Simulation summary

V5W11 (P4/mmm), neutral V vacancy (site 1 of 3), 32-atom cell, V-rich; DFT (r2SCAN); ΔE<sub>f</sub> 4.5 eV
CaGaIr<sub>2</sub>Si (P4/nmm, no. 129); DFT (r2SCAN); computed bandgap energy 0.0 eV